{"compound": "free pair of neutral iron and rhodium atoms", "system": "lowest-lying state found, measured from the free-atom dissociation limit", "method": "scalar-relativistic CCSD(T)", "remark": "not checked against measurements; less sure, as one determinant describes the pair poorly", "energy relative to the separated atoms at R = 1.5 Å [eV]": 6.820, "energy relative to the separated atoms at R = 1.8 Å [eV]": -0.968, "energy relative to the separated atoms at R = 2 Å [eV]": -2.026}
{"compound": "amorphous Si3N4 with surface densities of 4.3 NH2 and 4.3 NH per nm²", "system": "reaction N-H* + Mo(NtBu)2(NMe2)2 → N-Mo(NtBu)2(NMe2)* + HNMe2 (Mo(NtBu)2(NMe2)2 = bis(tert-butylimido)bis(dimethylamido)molybdenum), 2.33 nm² surface unit cell", "method": "rev-vdW-DF2//r2SCAN+rVV10", "remark": "not checked against measurements; its edge-sharing tetrahedra may be unusually reactive; one patch of a glass that a learned potential made; the gaseous product is hardly bound there; the slab has a lower form", "energy change of reaction from isolated reactants to adsorbed products [eV]": -0.53}
{"compound": "α-cristobalite SiO2 cut along the (101) plane and hydroxylated to 4.9 Q³ Si–OH groups per nm²", "system": "etch step (*CH2)SiF2(CH3) + H2O(g) → *CH3 + SiF2(CH3)(OH)(g) (H2O breaking the last Si-C back bond), 1.63 nm² supercell", "method": "HSE06-D3(BJ)//r2SCAN+rVV10", "E_LUMO − E_vac of the slab (after the step, any gaseous product desorbed) [eV]": -1.32}
{"compound": "amorphous InGaZnO4 (cooled at 3 K/ps)", "system": "metal atom (of those within 4 Å) whose 1s level changes most at interstitial H (charge +1)", "method": "r2SCAN ΔSCF", "remark": "not checked against measurements; a learned potential made the glass; without the cell's charged background, about 0.2 eV higher per unit of positive charge; some sites include a lasting rearrangement of the glass", "average Ga 2p chemical shift at 5 gallium sites from the mean gallium binding energy in the defect-free film [eV]": -0.15, "lowest shift in Ga 2p core-electron binding energy (ΔCEBE) among 5 gallium sites, measured from the gallium mean in the defect-free film [eV]": -0.57, "Ga 2p binding energy minus its mean over Ga atoms in the defect-free film, highest of 5 sites where the atom in question is Ga [eV]": 0.09, "average In 3d chemical shift at 15 indium sites from the mean indium binding energy in the defect-free film [eV]": 0.23, "lowest shift in In 3d core-electron binding energy (ΔCEBE) among 15 indium sites, measured from the indium mean in the defect-free film [eV]": -0.16, "In 3d binding energy minus its mean over In atoms in the defect-free film, highest of 15 sites where the atom in question is In [eV]": 0.62}
{"compound": "the reaction CH2CCH* → CHCCH* + H* on Ru(10-11)", "method": "harmonic transition-state theory on rev-vdW-DF2", "remark": "this method missed its lab check on barriers", "lg(k_fwd/s⁻¹) at 200 °C": 10.4, "lg(k_fwd/s⁻¹) at 300 °C": 10.9, "lg(k_fwd/s⁻¹) at 400 °C": 11.3, "log10 of the reverse rate constant in s⁻¹ at 300 °C, per site at unit coverages": 6.0}
{"compound": "layered hexagonal phase of GaN with an yttrium cation fraction of 33.3%, constrained to stay flat", "system": "wz (0001) in-plane lattice, ε∥ = +3%, 1 SQS, Ga32Y16N48", "method": "r2SCAN+rVV10", "remark": "not checked against measurements", "energy relative to the wurtzite film [meV per formula unit]": 221.4}
{"compound": "Si-terminated tetragonal MoSi2(112) surface with one Si atom at 2.5 Å depth replaced by Sn", "method": "r2SCAN+rVV10 on rescaled rev-vdW-DF2 geometries", "remark": "the same calculation in rev-vdW-DF2 missed its lab check on pure metals", "energy to substitute tin for silicon, with solid α-tin and solid silicon as reservoirs [eV]": 2.26, "ΔE_seg (this site minus the equivalent site at 4.4 Å depth) [eV]": 0.37}
{"compound": "wurtzite AlN", "space_group": "P63mc", "system": "interstitial H, charge +1, C3v symmetry", "method": "RPBE at r2SCAN's lattice", "H–N bond length at the defect [Å]": 1.016, "H...N separation between the hydrogen of the defect and the closest acceptor it points towards [Å]": 2.545}
{"compound": "gaseous TiCp2", "system": "name: bis(cyclopentadienyl)titanium", "method": "ωB97M-V//ωB97X-D3(BJ)", "remark": "not checked against measurements", "vertical ionisation energy (VIE) [eV]": 5.93, "IP_ad [eV]": 5.84}
{"compound": "interstitial H at the (110) twin boundary in NiSi with the MnP structure", "system": "one impurity atom per 0.68 nm²", "method": "RPBE", "remark": "not checked against measurements; the fracture surfaces are metastable", "change in Griffith work of interfacial separation per solute atom (Rice-Wang, negative if embrittling), solute kept at the site where cleavage finds it [eV]": -1.17}
{"compound": "gas-phase ion-pair formation e⁻ + ZnCl2(PMe3) → ZnCl2⁻ + PMe3⁺ + e⁻", "method": "r2SCAN-D4//ωB97X-D3(BJ)", "remark": "not checked against measurements", "0 K thermochemical limit for the reaction [eV]": 7.45}
{"compound": "product complex of the gas-phase reaction WF6 + Si(OH)(OSiH3)3 → W(OSi(OSiH3)3)F5 + HF", "system": "singlet; second reactant: a molecular model of a lone silanol; surface modeled: silica", "method": "ωB97X-D3(BJ)", "W-F internuclear distance for the bond broken in going from reactants to products [Å]": 3.81, "MBO of the W–F bond that breaks in the reaction": 0.03, "H-O internuclear distance for the bond broken in going from reactants to products [Å]": 2.82, "MBO of the H–O bond that breaks in the reaction": 0.00, "d(W–O) for the bond formed by the reaction [Å]": 1.81, "Mayer bond order of the W–O bond formed in the reaction": 1.33}
{"compound": "pristine (0001) facet of α-phase Al2O3", "system": "surface Al atom (bonded to 5 O; 1.6 Å below the adsorbate-free surface's top heavy atom) beside reacted MoF6 (split into F4Mo (on Al and O) and 2 × F (on Al)), adsorbate coverage of 0.73 per nm²", "method": "r2SCAN ΔSCF on r2SCAN+rVV10 geometries", "remark": "its lab check passed, but had no case like this; its calibration, in a metal, may not carry over; other products may be lower", "Al 2p3/2 XPS peak position on a binding-energy scale zeroed at the adsorbate-free surface's vacuum level and calibrated with one measured line [eV]": 79.47}
{"compound": "reaction NiO(EtCp)* → Ni(EtCp)* + O* on Ni(111)", "method": "harmonic transition-state theory on r2SCAN+rVV10//rev-vdW-DF2", "remark": "the same calculation in rev-vdW-DF2 missed its lab check on barriers", "lg(k_fwd/s⁻¹) at 200 °C": 9.6, "lg(k_fwd/s⁻¹) at 300 °C": 10.2, "lg(k_fwd/s⁻¹) at 400 °C": 10.5, "log10 of the reverse rate constant in s⁻¹ at 300 °C, per site at unit coverages": 10.5}
{"compound": "one H sitting in an O vacancy of amorphous Ga-Zn oxide having Ga:Zn = 5:1", "system": "q = -1, H–Zn = 1.67 Å, H–Ga = 1.78 Å, nearest O at 2.37 Å from H", "method": "r2SCAN meta-GGA", "remark": "a learned potential made the glass; this method's wavenumbers just missed their lab check", "frequency of the highest harmonic H mode [cm^-1]": 1430, "Bader charge of H [e]": -0.46}
{"compound": "polar Pca2₁ phase of Hf0.5Zr0.5O2 with 3.12 cat.% Co and compensating vacancies on 1.56% of O sites", "system": "no applied stress, random alloy modelled by one Zr16Hf15CoO63 SQS, single-domain, axis convention: 1 the longest axis, 3 parallel to P on the fluorite-referenced branch", "method": "DFT (PBEsol)", "remark": "not checked against measurements", "piezoelectric coefficient e33 [C m⁻²]": -1.36, "piezoelectric coefficient e31 [C m⁻²]": -1.48, "piezoelectric coefficient e32 [C m⁻²]": -1.62, "piezoelectric coefficient e15 [C m⁻²]": -0.23, "piezoelectric coefficient e24 [C m⁻²]": 0.69}
{"compound": "one bismuth atom on an unsupported, defect-free monolayer of GaS", "method": "RPBE on r2SCAN+rVV10 geometries", "remark": "not checked against measurements; assumes that the spin changes freely", "activation energy for penetration of the sheet from the site where it lands [eV]": 3.58}
{"compound": "beta-Ga2O3", "space_group": "C2/m", "system": "Li on Ga's site, tetrahedral Ga site, charge -2", "method": "DFT (PBEsol)", "d_Li–O (2 nearest O) [Å]": 1.88, "force constant k of the Li–O stretch (2 nearest O atoms) [eV/Å²]": 3.1, "Li–O distance (3rd nearest O atom) [Å]": 1.91, "Li–O bond-stretching force constant k (3rd closest O atom) [eV/Å²]": 2.6, "separation between lithium and its 4th closest neighboring oxygen atom [Å]": 1.96, "Li–O stretching force constant for the 4th nearest O atom [eV/Å²]": 1.7}
{"compound": "free-standing (010) slab of polar orthorhombic (Pca21) Hf0.5Zr0.5O2 with 8 cation layers", "system": "polar axis c, Hf and Zr in alternate planes, in-plane lattice relaxed, with areas as cut, bare", "method": "one-shot HSE06 on r2SCAN+rVV10 orbitals and geometries", "remark": "this method missed its lab check; the k-mesh can miss a band edge", "IE from the bulk valence band edge (two-face mean) [eV]": 8.49}
{"compound": "zinc-blende SiGe", "space_group": "F-43m, cubic", "system": "tantalum interstitial (Ta_i), alloy with ordered site occupancies, in the most stable geometry found along its diffusion pathway", "method": "DFT (PBEsol)", "remark": "not checked against measurements", "defect relaxation volume in charge state +1 at EF = E_VBM [Å3]": 10.4, "relaxation volume at charge +1, Fermi level at the bottom of the conduction band [Å3]": 7.3}
{"compound": "Ba atom dissolved interstitially in amorphous Si3N4", "system": "net charge 0, mean of the cells", "method": "r2SCAN meta-GGA", "remark": "a learned potential made the glass", "Bader atomic charge of Ba at the TS of the hop [e]": 1.38, "total magnetisation at the diffusion saddle point [μB]": 0, "closest-atom distance from Ba in the transition-state configuration for migration [Å]": 2.37, "network deformation energy of the glass in the activated state of the diffusion hop [eV]": 9.27}
{"compound": "amorphous In-Zn oxide (In:Zn = 5:1)", "system": "In atom (neighbours O at 2.04, 2.04, 2.05 and 2.06 Å; H at 2.10 Å; nearest metal Zn at 3.10 Å; 2.1 Å from the defect) at interstitial H (charge 0; as H on metal; nearest metals Zn at 1.7 Å, In at 2.1 Å, In at 3.0 Å, In at 3.1 Å and In at 3.2 Å)", "method": "r2SCAN meta-GGA", "remark": "a learned potential made the glass; the structure isn't a minimum in HSE06; this form is never the stable one in HSE06", "integrated s spin density within the atom's PAW sphere [electrons]": -0.007, "p-projected spin density integrated over the atomic PAW sphere [electrons]": -0.006, "d-orbital spin population in the atom's PAW sphere [electrons]": 0.008}
{"compound": "the reaction CH3C(CH2)CH3* → CH3C(CH)CH3* + H* on Al-terminated Al3Ti(110)", "method": "harmonic transition-state theory on RPBE//rev-vdW-DF2", "remark": "the surface itself rearranges", "log10 of the reverse rate constant in s⁻¹ at 300 °C, per site at unit coverages": 3.3, "log10 of the probability of reaction per surface impingement from the gas at 300 °C": -18.5}
{"compound": "ligand exchange [Hf(OH)4(H2O)2] + C2F3O2⁻ + H⁺ → [Hf(C2F3O2)(OH)3(H2O)2] + H2O in water", "system": "ligand, in any protonation state: trifluoroacetate", "method": "PBE0-D3(BJ)/SMD//B3LYP-D4 with no outer waters and a literature proton hydration energy", "remark": "not checked against measurements, and ωB97M-V/SMD's mean absolute error on binding constants is 8.1 log units", "decimal logarithm of the equilibrium constant K at 25 °C": 9.0}
{"compound": "initially bare Al(100), after adsorbing 0.8 F per nm²", "system": "removal of one surface atom as AlF(g), 1.27 nm² cell", "method": "r2SCAN+rVV10", "remark": "not checked against measurements; an upper bound", "E_rem, lowest value among the sites found, any ligands sourced from the surface [eV]": 2.45}
{"compound": "Pca21-phase ZrO2 doped with 6.25% Al and 3.12% Si (cation-site basis) and containing 1.56% compensating O vacancies (O-site basis)", "system": "zero stress, one Zr29Al2SiO63 special quasirandom structure (SQS)", "method": "DFT-LDA", "remark": "not checked against measurements; the polar phase is strongly distorted", "calculated E_gap (counting any defect levels) [eV]": 3.61}
{"compound": "gas-phase bond fission of HfCl3(OSiH3) yielding HfCl2(OSiH3) + Cl", "method": "r2SCAN-D4//ωB97X-D3(BJ)", "remark": "not checked against measurements", "D_0 [eV]": 5.29}
{"compound": "monoclinic (P21/c) Hf0.5Zr0.5O2", "system": "clamped to the polar phase's (111) plane at 0% biaxial strain, in its own lowest orientation, one quasi-random Hf16Zr16O64 cell", "method": "r2SCAN+rVV10", "remark": "the monoclinic phase is strongly distorted", "ECN of Hf": 6.3, "mean bond length of hafnium atoms [Å]": 2.118, "ECN of Zr": 6.2, "mean bond length of zirconium atoms [Å]": 2.129, "ECN of O": 3.2, "mean bond length of oxygen atoms [Å]": 2.127}
{"compound": "amorphous phase of In-Ga-Zn-O with 4:1:1 cation stoichiometry", "system": "Zn atom (bonded to 4 O; to 5 O without the defect; 2.65 Å from the defect) at an O vacancy holding two H (charge +2; as one H on metal and a hydroxyl; the missing O was bonded to 2 In, 1 Ga and 1 Zn; nearest metals In at 1.6 Å, Ga at 2.4 Å, In at 2.5 Å, Zn at 2.8 Å and In at 3.7 Å)", "method": "r2SCAN meta-GGA", "remark": "not checked against measurements; a learned potential made the glass; without the cell's charged background, about 0.2 eV higher per unit of positive charge; with the core hole its sign may differ", "Zn 1s binding energy shift in the initial-state approximation, relative to the Zn mean in the pristine film [eV]": 0.59, "Zn 1s BE shift (initial state only, same atom, defective minus pristine) [eV]": 0.52}
{"compound": "molybdenum (110) surface with adsorbed CH2CHCHCH2", "system": "1.12 nm² surface supercell", "method": "rev-vdW-DF2", "work function at an adsorbate density of 3.6 nm⁻² [eV]": 3.46, "q_Bader per adsorbate (average, 3.6 nm⁻²) [e]": -1.18}
{"compound": "amorphous Ga-Zn oxide (Ga:Zn = 1:1)", "system": "Zn atom (bonded to 4 O; 3.32 Å from the defect) at an O vacancy holding one H (charge -1; as H on metal; the missing O was bonded to 2 Ga and 1 Zn; nearest metals Ga at 1.9 Å, Zn at 1.9 Å, Ga at 2.4 Å, Zn at 3.2 Å and Ga at 3.3 Å)", "method": "r2SCAN meta-GGA", "remark": "such values missed their lab check; a learned potential made the glass; metals trap two of the electrons, and in HSE06 such forms are almost never as stable as charge +1", "⁶⁷Zn quadrupolar coupling constant C_Q [MHz]": -26.3, "asymmetry parameter of the nuclear quadrupole interaction": 0.69}
{"compound": "SiF4 on an isolated monolayer of WSe2", "system": "non-dissociative adsorption, θ = 0.66 nm⁻²", "method": "HSE06-D3//r2SCAN+rVV10", "remark": "not checked against measurements", "E_slab+ads − E_slab − E_ads,free [eV]": -0.34}